DFT results

gaseous MnBr(CO)2, name: bromodicarbonylmanganese by PBE0-D3(BJ)//ωB97X-D3(BJ) (remark: not checked against measurements; a ground state's spin is unsure) → adiabatic electron affinity 1.81 eV, anion vertical detachment energy 2.29 eV
amorphous InGaZnO4, In atom (with a share of the trapped electrons; neighbours O at 2.08, 2.09 and 2.20 Å; nearest metal In at 2.75 Å; 2.76 Å from the defect) at interstitial H (charge -1; as a hydroxyl; nearest metals Zn at 2.4 Å, Ga at 2.4 Å, Zn at 2.5 Å, In at 2.7 Å and In at 2.8 Å) by HSE06 on r2SCAN geometries (remark: such values missed their lab check, which had only other elements; a learned potential made the glass; metals trap two of the electrons, and in HSE06 such forms are almost never as stable as charge +1; the sign means little, as η is near 1) → quadrupole coupling C_Q of ¹¹⁵In 324 MHz, field-gradient asymmetry η 0.89
h-BN-like Al0.83Sc0.17N with 2.08% Lu substitution on the cation sublattice, layers constrained to be planar, cell and ions relaxed to zero stress, single Al39Sc8LuN48 SQS cell by LDA (remark: not checked against measurements) → energy relative to the wurtzite phase 97.0 meV per formula unit
beta-trisilicon tetranitride, Ga on the Si site (Ga_Si), charge state -1, free-carrier scattering neglected, defect concentration 1 × 10²⁰ cm⁻³, directionally averaged by r2SCAN + T-matrix and Boltzmann transport (remark: this method missed its lab check on dopants that give free carriers; the defect's scattering is probably a little low; this method makes the pure crystal's conductivity far too high) → lattice thermal conductivity at 300 K (with only the defect's force-constant change) 143 W/(m K)
amorphous Rh20Al80, melt-quenched, atoms at rest by PBEsol + Kubo-Greenwood (remark: the same calculation in r2SCAN missed its lab check on glasses; a learned potential made the glass) → residual resistivity 129 μΩ cm
Cu substituting for Al at the Σ3 (111)[1-10] symmetric tilt grain boundary in NiAl with the CsCl structure, on the Al site under the strongest compression, 1 solute/0.57 nm² by r²SCAN (remark: not checked against measurements) → segregation energy from a substitutional site in bulk NiAl (negative if bound) -0.01 eV
hydroxylated β-Ga2O3(010) (initially 5.8 terminal and 5.8 bridging OH/nm²) with 0.7 OH/nm² replaced by Cl, cell area 1.37 nm² by r2SCAN+rVV10 (remark: from a provisional projection) → mean ICOHP of the intact back bonds to O before the modification (surface Ga bonded to 1 Cl of the added atoms) -4.88 eV, mean ICOHP of the intact back bonds to O after the modification (surface Ga bonded to 1 Cl of the added atoms) -4.79 eV
reaction Ti(N(CH3)2)2Cl* → Ti(N(CH3)2)2* + Cl* on Al-terminated γ-TiAl(110) by optB88-vdW//rev-vdW-DF2 (remark: the same calculation in rev-vdW-DF2 missed its lab check) → activation barrier from the adsorbed reactant 0.52 eV
a-InGaZnO (In:Ga:Zn = 5:1:6), O atom (bonded to 3 In and 1 Zn; to 2 In and 1 Zn without the defect; 2.98 Å from the defect) at interstitial H (charge +1; as a hydroxyl; nearest metals Zn at 2.5 Å, In at 2.6 Å, In at 2.7 Å, In at 3.1 Å and Ga at 3.2 Å) by r²SCAN (remark: such values missed their lab check; a learned potential made the glass) → quadrupole coupling C_Q of ¹⁷O -2.06 MHz, field-gradient asymmetry η 0.32
monoclinic hafnium(IV) oxide in P21/c, monoclinic, interstitial Ti (Ti_i), charge +1, spin 1/2, about Ci symmetry, nucleus: Hf with 7 O at 2.03 to 2.24 Å, 3.3 Å from the atom with the most spin, mean of 2 alike by HSE06 (remark: hardly checked against measurements for such a metal; the isotropic part lacks core polarization) → principal ¹⁷⁷Hf hyperfine value (smallest in size) 2.21 MHz, principal ¹⁷⁷Hf hyperfine value (middle in size) 2.37 MHz, principal ¹⁷⁷Hf hyperfine value (largest in size) 2.79 MHz
FeSi-type RuSi in P213, Cl on Si's site, in the growth that favours it most, with chemical potentials relative to the elements of -1.47 eV for Cl and -1.32 eV for Si by r2SCAN with HSE06 band edges (remark: an unsure finite-size correction; not checked against measurements) → formation energy with Fermi level at valence band top (charge +1) 3.95 eV, formation energy with Fermi level at valence band top (charge 0) 4.62 eV, formation energy with Fermi level in mid gap 4.32 eV
m-HfO2(001) on a-SiO2, Hf atom (bonded to 6 O at 2.04 to 2.29 Å; 2.2 Å from the defect's centre; 1.4 Å into the monoclinic HfO2 from the interface) at an O vacancy (charge +1; spin moment 1 μB; 1.5 Å into the monoclinic HfO2 from the interface) in a stack by PBEsol ΔSCF on HSE06 geometries (remark: atoms' shifts narrowly missed their lab check; one small model of the interface; the frozen core made Hf's shifts 21% too large in test molecules) → initial-state part of the Hf 4f shift (relative to the mean line inside the monoclinic HfO2 without the defect) 1.17 eV, final-state (screening) part of the Hf 4f shift (relative to the mean line inside the monoclinic HfO2 without the defect) -0.34 eV
the product complex of the gas-phase silylation Rh(CH2CHCH2)(CO)2 + SiH4 → Rh(SiH3)(CO)2 + CH3CHCH2, singlet by ωB97M-V//ωB97X-D3(BJ) (remark: not checked against measurements) → enthalpy at 298 K relative to the separated reactants -42.9 kJ/mol
gaseous BEt2, name: diethylboron by ωB97M-V//ωB97X-D3(BJ) (remark: not checked against measurements) → vertical ionization energy 6.96 eV, vertical electron affinity 0.05 eV, adiabatic electron affinity 0.28 eV, anion vertical detachment energy 0.47 eV
α-quartz SiO2 in P3221, Al on Si's site next to a vacancy of O, charge -1, atom: Al with 3 O at 1.73 to 1.75 Å and 1 Si at 2.51 Å, part of the defect by r²SCAN → Bader charge of Al (ground state) 2.39 e
CH adsorbate on the Ni/Si-terminated NiSi(111) slab with a pre-existing Si adlayer of 13.0 atoms nm⁻², A = 1.16 nm² by optB88-vdW//rev-vdW-DF2 (remark: the same calculation in rev-vdW-DF2 missed its lab check on clean surfaces) → formation energy (against CH4(g) and H2(g)) 0.98 eV, change in adsorption energy from the clean surface (positive if weaker) 0.03 eV
pristine TiN(100), recoil ejection of N from the surface, momentum imparted along the outward normal to the topmost atom, N, held to the surface by 5 N-Ti bonds, 0.71 nm² surface cell at 0 K by r²SCAN (remark: not checked against measurements) → frozen-atom removal energy (to take neutral N far away with every atom frozen) 8.37 eV
gaseous CrOF3, name: trifluorooxochromium by B2GP-PLYP-D3(BJ)//ωB97X-D3(BJ) (remark: not checked against measurements; the double hybrid and the other functionals disagree; spin-contaminated) → vertical ionization energy 8.71 eV, adiabatic ionization energy 8.67 eV, vertical electron affinity 4.13 eV, adiabatic electron affinity 4.84 eV
gaseous SiHEt, name: ethylhydridosilicon by PBE0-D3(BJ)//ωB97X-D3(BJ) (remark: this method's mean absolute error is over its lab check's limit) → adiabatic electron affinity 0.88 eV
gas-phase oxidative addition of H2O to IrH(CO)3 to form IrH2(OH)(CO)3 by ωB97X-D3(BJ) → activation entropy at 298 K and 1 bar (from separated reactants, singlet path) -145.2 J/(mol K), zero-point contribution to the activation enthalpy (from separated reactants, singlet path) -0.9 kJ/mol
polar orthorhombic Hf0.5Zr0.5O2 (space group 29) with cation-site Y at 6.25% and compensating O vacancies on 1.56% of the O sublattice, (111) film, in-plane biaxial strain 0%, a single quasi-random Hf15Zr15Y2O63 configuration, best (lowest) unconstrained path found for reversing P in 32 f.u. by HSE06 on r2SCAN+rVV10 geometries (remark: not checked against measurements) → switching barrier 40.1 meV per formula unit
a-Al2O3/a-InGaZnO4 stack, O atom (bonded to 3 Al at 1.83 to 1.89 Å; 2.7 Å from the defect's centre; 1.3 Å into the amorphous Al2O3 from the interface) at Sn on Ga's site with added H (charge +2; 0.5 Å into the amorphous InGaZnO4 from the interface) in a stack by HSE06 ΔSCF (remark: atoms' shifts narrowly missed their lab check; one small model of the interface; includes a wider rearrangement of the stack; atoms move off their sites) → core-level O 1s binding-energy shift (relative to the same atom without the defect) -0.67 eV
vacant O site near the amorphous HfO2/monolayer WSe2 interface, 3.5 Å deep in amorphous HfO2 from interface 2, site coordinated to 4 Hf, EF = 0 measured from the VBM of 1L WSe2, molecular O2 reference by HSE06+D3(BJ) (remark: one site in one model; a lower structure may be missing; not checked against measurements) → formation energy (charge +2) 2.06 eV
EI fragmentation Co(CO)3(NO) + e⁻ → [NO]⁺ + Co(CO)3 + 2e⁻ (gas phase) by B2GP-PLYP-D3(BJ)//ωB97X-D3(BJ) (remark: not checked against measurements; spin-contaminated) → thermochemical threshold energy at 0 K 11.19 eV
gas-phase reaction GeH3(hmds) → GeH3 + hmds, hmds: bis(trimethylsilyl)amido by a collision-limit estimate on CCSD(T)//PBE0-D3(BJ) (remark: not checked against measurements) → log10 of an upper bound on the high-pressure rate constant in s⁻¹ (200 °C) -22.0, log10 of an upper bound on the high-pressure rate constant in s⁻¹ (300 °C) -14.8, log10 of an upper bound on the high-pressure rate constant in s⁻¹ (400 °C) -9.7
two-atom system of uncharged Sr and Y in free space, zero of energy at infinitely separated atoms, lowest electronic state obtained by scalar-relativistic Hartree-Fock (remark: not checked against measurements) → interaction energy (0.7 Å apart) 745.0 eV, interaction energy (0.8 Å apart) 476.3 eV, interaction energy (0.9 Å apart) 315.5 eV, interaction energy (1 Å apart) 213.2 eV, interaction energy (1.1 Å apart) 146.8 eV, interaction energy (1.2 Å apart) 101.9 eV
Ni5Al3 in Cmmm, orthorhombic, Ni vacancy (V_Ni), mult. 2, site sym. mmm, cell with a < b by PBEsol + dilute-defect thermodynamics with r2SCAN vibrations (remark: the same calculation in r2SCAN missed its lab check on diffusion in compounds) → log10 of the equilibrium concentration per lattice site at 400 °C (stoichiometric crystal) -11.1, log10 of the equilibrium concentration per lattice site at 400 °C (0.2 at.% excess Al) -10.6, log10 of the equilibrium concentration per lattice site at 400 °C (0.2 at.% excess Ni) -11.6
a-InGaZnO (In:Ga:Zn = 1:1:4), O atom (bonded to 2 In, 1 Ga and 1 Zn at 1.91 to 2.30 Å), quenched structure 4, no defects by r2SCAN with semicore states (remark: such values missed their lab check; a learned potential made the glass; the sign means little, as η is near 1) → quadrupole coupling C_Q of ¹⁷O 2.70 MHz
the gas-phase abstraction RhCl(CO)2 + SiH3 → Rh(CO)2 + SiH3Cl by CCSD(T)//ωB97X-D3(BJ) (remark: the same calculation in ωB97M-V missed its lab check on activation energies; the saddle lies below the separated products; its basis overbinds saddles with such heavy atoms, so the barrier is probably too low) → activation enthalpy at 298 K (from separated reactants, doublet path) -135.1 kJ/mol
reaction Ir(chd)* + O* → Ir(cyclo[CH2CHCHCHCHCH])* + OH* on Ir(211), chd: 1,3-cyclohexadiene by optB88-vdW//rev-vdW-DF2 (remark: this method puts whole depositions too far uphill) → reaction energy (each species adsorbed separately) -0.24 eV
TiO2 in the rutile structure with Mg on 1 of the Ti sites and 1 O site left vacant in 8 formula units, lowest-energy configuration found, relaxed to zero stress, space group Cm, parent rutile axes with a ≤ b by r2SCAN+rVV10 (remark: not checked against measurements) → lattice constant a 4.599 Å, lattice constant b 4.599 Å, lattice constant c 2.982 Å, volume per formula unit 31.53 Å³, largest deviation of a cell angle from 90° 1.5 degrees
two-atom system of uncharged Zn and Xe in free space, lowest-energy state found, separate α and β spatial orbitals by scalar-relativistic r2SCAN → net number of unpaired spins (0.3 Å apart) 0.00, net number of unpaired spins (0.35 Å apart) 0.00, net number of unpaired spins (0.4 Å apart) 2, net number of unpaired spins (0.45 Å apart) 4, net number of unpaired spins (0.5 Å apart) 4, net number of unpaired spins (0.7 Å apart) 2